Calculated properties

DFT (LDA) run on WTeO6 [P4mm] finished: volume = 13.4 Å³/atom
HSE06@PBE run on CuAu-ordered AlGaN2 [P-4m2] finished: calculated smallest direct gap = 3.941 eV